Computed values

| compound | case | functional | remark | result |
|---|---|---|---|---|
| clean W(110) | reaction [C5H7O2]* + Ta(NMe2)5 → NMe2* + [C5H7O2]Ta(NMe2)4* (Ta(NMe2)5 = pentakis(dimethylamido)tantalum) at a full inhibitor layer of acetylacetone (enol) (bound by Hacac → C5H7O2* + ½ H2; 2.7 per nm²), less one molecule per cell,, in-plane cell area 1.48 nm², pressure of the gas 10 Pa | transition-state theory on rev-vdW-DF2//r2SCAN+rVV10 | not checked against measurements; from a constrained structure, not a true saddle; with estimated vibrations | decadic logarithm of the rate coefficient in s⁻¹ for reaction out of the adsorbed state at 250 °C -21.7 |
| SiOCH model surface of methylated a-SiO$_2$ (2.8 Si-CH$_3$/nm², 1.4 OH/nm²) | reaction [C5H7O2]* + MoO2Cl2 → Cl* + [C5H7O2]MoO2Cl* at a full inhibitor layer of acetylacetone (enol) (bound by Hacac + OH* → C5H7O2* + H2O; 0.7 per nm²), in-plane cell area 1.45 nm², pressure of the gas 10 Pa | transition-state theory on rev-vdW-DF2//r2SCAN+rVV10 | not checked against measurements; from a constrained structure, not a true saddle; one patch of a glass that a learned potential made; the slab may have a lower form; with estimated vibrations | decadic logarithm of the rate coefficient in s⁻¹ for reaction out of the adsorbed state at 400 °C -3.7 |
| amorphous Al$_2$O$_3$ with 7.2 OH/nm² | reaction O-[C2H5]* + MoO2Cl2 → O-MoOCl2(O[C2H5])* at a full inhibitor layer of iodoethane (bound by EtI + H* → C2H5* + HI; 4.5 per nm²), less one molecule per cell,, in-plane cell area 1.11 nm², pressure of the gas 10 Pa | transition-state theory on rev-vdW-DF2//r2SCAN+rVV10 | not checked against measurements; one patch of a glass that a learned potential made; the slab has a lower form; with estimated vibrations | decadic logarithm of the rate coefficient in s⁻¹ for reaction out of the adsorbed state at 400 °C -5.3 |
| NH$_2$/NH-terminated amorphous Si$_3$N$_4$ (4.3 NH$_2$/nm², 4.3 NH/nm²) | reaction N-H* + Ru(EtCp)(NC4H4) → N-Ru(NC4H4)* + EtCpH (Ru(EtCp)(NC4H4) = (ethylcyclopentadienyl)(pyrrolyl)ruthenium), in-plane cell area 1.16 nm², pressure of the gas 10 Pa | transition-state theory on rev-vdW-DF2//r2SCAN+rVV10 | this method missed its lab check on sticking probabilities; its edge-sharing tetrahedra may be unusually reactive; one patch of a glass that a learned potential made; the slab has a lower form; with estimated vibrations | decadic logarithm of the rate coefficient in s⁻¹ for reaction out of the adsorbed state at 250 °C -5.4 |
| amorphous HfO$_2$ with 6.7 OH/nm² | reaction O-H* + Hf(MeCp)2Me(OMe) → O-Hf(MeCp)2(OMe)* + CH4 (Hf(MeCp)2Me(OMe) = methoxo(methyl)bis(methylcyclopentadienyl)hafnium) at a full inhibitor layer of (dimethylamino)trimethylsilane (bound by SiMe3(NMe2) + H* → SiC3H9* + C2H7N; 2.5 per nm²), in-plane cell area 1.19 nm², pressure of the gas 10 Pa | transition-state theory on ωB97M-V//r2SCAN+rVV10 | not checked against measurements; a spectator ligand has slipped on or left its metal; one patch of a glass that a learned potential made; with estimated vibrations | decadic logarithm of the rate coefficient in s⁻¹ for reaction out of the adsorbed state at 250 °C -17.5 |
| clean Ru(0001) | reaction [C11H19O2]* + Hf(NMe2)4 → NMe2* + [C11H19O2]Hf(NMe2)3* (Hf(NMe2)4 = tetrakis(dimethylamido)hafnium) at a full inhibitor layer of 2,2,6,6-tetramethyl-3,5-heptanedione (enol) (bound by Hthd → C11H19O2* + ½ H2; 1.9 per nm²), in-plane cell area 1.57 nm², pressure of the gas 10 Pa | transition-state theory on rev-vdW-DF2//r2SCAN+rVV10 | not checked against measurements; from a constrained structure, not a true saddle; with estimated vibrations | decadic logarithm of the rate coefficient in s⁻¹ for reaction out of the adsorbed state at 250 °C -24.1 |
| bare Mo(110) | reaction MoCl5 → MoCl4* + Cl* at a full inhibitor layer of butanal (bound by butanal → C4H7O* + ½ H2; 5.9 per nm²), 1.54 nm² cell, gas at 10 Pa | transition-state theory on rev-vdW-DF2//r2SCAN+rVV10 | not checked against measurements; each molecule is taken to wait as the bound ion; from a constrained structure, not a true saddle; the adsorbed precursor is ionized, so this holds only at about one per cell; the inhibitors move aside, over an unknown barrier; the rate leaves out the wait in a deeper state, so may be far too fast; the top may be a constrained point on the way into the layer; with estimated vibrations | decadic logarithm of the rate coefficient in s⁻¹ for reaction out of the adsorbed state at 400 °C 2.6 |
| amorphous TiO$_2$ with 4.1 OH/nm² | reaction C3H9Si* + H2 → C3H10Si + H* at a full inhibitor layer of (dimethylamino)trimethylsilane (bound by SiMe3(NMe2) + H* → SiC3H9* + C2H7N; 3.4 per nm²), in-plane cell area 1.46 nm², pressure of the gas 10 Pa | transition-state theory on ωB97M-V//r2SCAN+rVV10 | r2SCAN+rVV10 missed its lab check on layers' densities and losses; one patch of a glass that a learned potential made; with estimated vibrations | decadic logarithm of the rate coefficient in s⁻¹ for reaction out of the adsorbed state at 250 °C -12.0 |
| clean Cu(111) | reaction HfCp(NMe2)3 → C11H22HfN3* + H* (by C-H scission; HfCp(NMe2)3 = (cyclopentadienyl)tris(dimethylamido)hafnium) at a full inhibitor layer of 1-octanethiol (bound by OctSH → C8H17S* + ½ H2; 6.1 per nm²), in-plane cell area 1.48 nm², pressure of the gas 10 Pa | transition-state theory on rev-vdW-DF2//r2SCAN+rVV10 | not checked against measurements; a structure isn't fully relaxed; a surface atom is drawn up, over an unknown barrier; from a constrained structure, not a true saddle; its electronic state is in doubt; with estimated vibrations | decadic logarithm of the rate coefficient in s⁻¹ for reaction out of the adsorbed state at 250 °C -30.1 |